## cobalt-containing Σ = 3 (112)[11̄0] symmetrical tilt boundary in face-centred cubic Cu, Cu-site substitution, solute areal density 3.19 nm⁻²
PBEsol + Landauer transport results
remark: the same calculation in r2SCAN missed its lab check on pure metals' clean boundaries; the solute hardly binds there; the solute's site lies off the boundary plane; the functionals differ widely on the added resistance; what a magnetic solute adds depends strongly on the functional; may not be converged
solute contribution to the specific grain boundary resistance: 0.262 fΩ m²
resistance-area product: 0.366 fΩ m²
mean electron reflectivity: 29.2 %
areal Landauer conductance: 0.7986 ×10¹⁵ S/m²

## Sn at the (112̄2)[11̄00] symmetric tilt grain boundary in hcp Ru, Ru-site substitution, solute areal density 4.23 nm⁻²
LAK + Landauer transport results
remark: the same calculation in r2SCAN missed its lab check on pure metals' clean boundaries; may not be converged
solute contribution to the specific grain boundary resistance: 0.29 fΩ m²
resistance-area product: 0.684 fΩ m²
mean electron reflectivity: 53.5 %
areal Landauer conductance: 0.7827 ×10¹⁵ S/m²

## Mo on the Si site at the (011) twin boundary in MnP-type NiSi, solute coverage 3.01 atoms/nm²
r2SCAN + Landauer transport results
remark: this method missed its lab check on pure metals' clean boundaries; the solute hardly binds there; the solute's site lies off the boundary plane; the solute changed the boundary's structure; may not be converged
solute contribution to the specific grain boundary resistance: 0.62 fΩ m²
resistance-area product: 2.46 fΩ m²
mean electron reflectivity: 58.1 %
areal Landauer conductance: 0.2361 ×10¹⁵ S/m²

## fluorine at a coherent Σ3 (111)[11̄0] twin boundary in face-centered cubic iridium, Ir-site substitution, solute areal density 3.12 nm⁻²
PBEsol + Landauer transport results
remark: the same calculation in r2SCAN missed its lab check on pure metals' clean boundaries; may not be converged
solute contribution to the specific grain boundary resistance: 0.283 fΩ m²
resistance-area product: 0.380 fΩ m²
mean electron reflectivity: 42.1 %
areal Landauer conductance: 1.107 ×10¹⁵ S/m²